{"compound": "InGaO3", "space_group": "R32", "system": "W substituting for In, 1 in 8", "method": "PBEsol", "remark": "doubtful: the moment doesn't fit the electron count, so bands are partly filled on this k-mesh", "net spin magnetization integrated over the cell [μB]": 2.481, "highest spin magnetic moment among all atomic sites [μB]": 1.617}
{"compound": "LuH3O3", "space_group": "#173", "system": "zirconium at the lutetium position, substitution level 1/4", "method": "PBE", "net spin magnetization integrated over the cell [μB]": 0.958, "highest spin magnetic moment among all atomic sites [μB]": 0.037}
{"compound": "Ca2Pt3O8", "space_group": "#166", "system": "neutral calcium monovacancy, calculated in a cell of 26 atoms", "method": "PBE0", "remark": "doubtful", "net spin magnetization integrated over the cell [μB]": 2}
{"compound": "ordered CaHf0.75Zr0.25S3", "space_group": "#6", "system": "neutral sulfur monovacancy (site 10 of 12), calculated in a cell of 40 atoms", "method": "PBEsol", "remark": "doubtful", "net spin magnetization integrated over the cell [μB]": 0.233, "highest spin magnetic moment among all atomic sites [μB]": 0.036}
{"compound": "ordered In0.25Ga0.75S", "space_group": "#156", "system": "chlorine at the sulfur position (site 1 of 4), substitution level 1/16", "method": "PBE+D3(BJ)", "remark": "doubtful: the moment doesn't fit the electron count, so bands are partly filled on this k-mesh", "net spin magnetization integrated over the cell [μB]": 0.556, "highest spin magnetic moment among all atomic sites [μB]": 0.068}
{"compound": "cuprite (dicopper oxide)", "system": "neutral oxygen self-interstitial, calculated in a cell of 24 atoms", "method": "PBEsol", "remark": "doubtful: the moment doesn't fit the electron count, so bands are partly filled on this k-mesh", "net spin magnetization integrated over the cell [μB]": 1.821, "highest spin magnetic moment among all atomic sites [μB]": 0.256}
{"compound": "ordered CuIn0.5Ga0.5O2", "space_group": "#164", "system": "neutral copper monovacancy, calculated in a cell of 32 atoms", "method": "PBE", "remark": "doubtful", "net spin magnetization integrated over the cell [μB]": 0.381, "highest spin magnetic moment among all atomic sites [μB]": 0.123}
{"compound": "LaYTa2O8", "space_group": "#3", "system": "chlorine at the oxygen position (site 1 of 4), Cl doping level: 6.25%", "method": "PBE", "net spin magnetization integrated over the cell [μB]": 1, "highest spin magnetic moment among all atomic sites [μB]": 0.553}